{"compound": "θ-Al2O3", "space_group": "C2/m", "system": "N on O's site next to a vacancy of O, charge 0, spin 1/2, on the O site with 3 Al at a mean 1.83 Å and the O site with 4 Al at a mean 1.93 Å, about Cs symmetry, nucleus: Al with 4 O at 1.87 to 1.95 Å and 1 N at 1.89 Å, 3.43 Å from the atom with the most spin, mean of 2 alike", "method": "DD-PBE0 on HSE06 geometries", "remark": "this charge is never the stable one", "²⁷Al CQ [MHz]": -13.2, "atomic spin population (Voronoi partitioning) [electrons]": 0.090}
{"compound": "AlN (aluminum nitride)", "system": "substitutional Au on the Al site (Au_Al), charge 0, spin 1, about C1 symmetry, nucleus: Al with 4 N at 1.86 to 1.89 Å, 3.25 Å from the atom with the most spin", "method": "PBEsol on HSE06 geometries", "²⁷Al CQ [MHz]": -2.78, "atomic spin population (Voronoi partitioning) [electrons]": 0.002}